orthorhombic Zn5Pd4Sr2 (space group Fmmm, #69) by r2SCAN => 4d-projected electron count per Pd site in the occupied bands 9.6, palladium 4d band centre (filled states only, Fermi level at zero) -3.07 eV, 3d-projected electron count per Zn site in the occupied bands 10, zinc 3d band centre (filled states only, Fermi level at zero) -7.45 eV
orthorhombic GaMgF5 (space group C2221, #20) by r2SCAN => 4s-projected electron count per Ga site in the occupied bands 0.4, centroid of the occupied Ga 4s PDOS (E_VBM = 0) -5.06 eV, 4p-projected electron count per Ga site in the occupied bands 0.6, centroid of the occupied Ga 4p PDOS (E_VBM = 0) -3.02 eV, 2p-projected electron count per F site in the occupied bands 5.7, centroid of the occupied F 2p PDOS (E_VBM = 0) -1.57 eV
Ca6IrSb2 (space group P-62m) by r2SCAN+rVV10 => 5d-projected electron count per Ir site in the occupied bands 8.8, iridium 5d band centre (filled states only, Fermi level at zero) -1.99 eV, 5s-projected electron count per Sb site in the occupied bands 1.8, antimony 5s band centre (filled states only, Fermi level at zero) -9.52 eV, 5p-projected electron count per Sb site in the occupied bands 4.9, antimony 5p band centre (filled states only, Fermi level at zero) -2.65 eV
tetragonal SnRh2Ca5 (space group I4/mcm, #140) by r2SCAN => λ at the reflectance dip 510 nm, R_min at the reflectivity dip 48 %
cubic AgBa2TeO6 (space group Fm-3m, #225) by HSE06 => calculated E_gap 0.0 eV
tetragonal AuCu2AsS4 (space group I-42m, #121) by r2SCAN => ΔE_f -0.2 eV per atom
orthorhombic NpCdCsS3 (space group Cmcm, #63) by r2SCAN+rVV10 => ΔE_f -1.5 eV per atom
triclinic C16H12O2S9 (space group P-1, #2) by r2SCAN+rVV10 => mean Bader atomic volume of carbon 9.7 Å^3, mean Bader atomic volume of hydrogen 6.2 Å^3, mean Bader atomic volume of oxygen 16.4 Å^3, mean Bader atomic volume of sulfur 24.4 Å^3
orthorhombic Al6Ga5Y3 (space group Pmmn, #59) by r2SCAN => distance between the nearest gallium and aluminum atoms 2.51 angstrom, shortest Al–Al bond length 2.62 angstrom, distance between the nearest yttrium and gallium atoms 3.06 angstrom
tetragonal InBiF4 (space group I41/amd, #141) by r2SCAN => conduction-band density-of-states effective mass 1.1 m_e, 300 K effective density of conduction-band states N_C 2.9e+19 cm^-3, energy separation to the next conduction band 0.00 eV, m_h 3.1 m_e, hole density-of-states effective mass 3.1 m_e, effective valence band density of states (300 K) 1.4e+20 cm^-3
Na2C2O4N8·3H2O (space group C2) by r2SCAN => bulk modulus 24 GPa
monoclinic Zn4Mg2Ba3 (space group C2/m, #12) by r2SCAN => bulk modulus 26 GPa